DFT results

| compound | symmetry | case | theory | remark | V/N [Å3/atom] |
|---|---|---|---|---|---|
| Ga<sub>3</sub>InSeTe<sub>3</sub> | P3m1 | +0.75% biaxial strain parallel to (0001) | rVV10 | - | 31.8 |
| Na<sub>2</sub>ScBiS<sub>4</sub> (sodium scandium bismuth sulfide) | P2/m | - | r²SCAN | - | 22.1 |
| Ru<sub>2</sub>Ga<sub>2</sub>Ge (ruthenium gallium germanide) | P-3m1 | - | r²SCAN | - | 15.5 |
| As<sub>4</sub>Ge<sub>2</sub>MgZn | Pc | - | r2SCAN+rVV10 | - | 23.4 |
| Ba<sub>2</sub>In<sub>3</sub>Sn intermetallic | Cm | - | HSE06 | - | 33.1 |
| GaInSSe<sub>2</sub>TeZn | P1 | - | WC | - | 26.4 |
| Ba<sub>4</sub>CuAg<sub>7</sub> intermetallic | Fmm2 | - | HSEsol | - | 28.5 |
| Cl<sub>5</sub>Cs<sub>2</sub>ISn<sub>2</sub> | Amm2 | +1% biaxial strain parallel to (001) | r²SCAN | - | 38.3 |
| Mg<sub>3</sub>ZnO<sub>4</sub> (magnesium zinc oxide) | P4/mmm | uniaxial strain ε = -4.5% along [100] | r²SCAN | - | 9.1 |
| Ba4MgCdBi4 | Cm | - | SevenNet-l3i5 (machine-learned potential) | - | 42.3 |
| La<sub>2</sub>O<sub>4</sub>SeTeY<sub>2</sub> | Amm2 | - | r²SCAN | - | 20.0 |
| NaInO<sub>2</sub> (sodium indium oxide) | I-42d | - | PET-OMat-S (machine-learned potential) | doubtful: it relaxed to a cell whose proportions differ from the given one's by over 8% | 16.5 |
| MnOsSi4 | P4/mmm | - | MACE-MPA-0 (machine-learned potential) | - | 13.9 |
| InSbS3 | Cmc21 | +2.4% uniaxial strain along [010] | r2SCAN+D3(BJ) | - | 24.2 |
| Sc<sub>2</sub>SnS<sub>4</sub> (scandium tin sulfide) | C2/m | - | r²SCAN | - | 23.5 |
| Cu2ZnSnSe3Te | Cm | -2.4% biaxial strain in the (001) plane | PBEsol | - | 23.5 |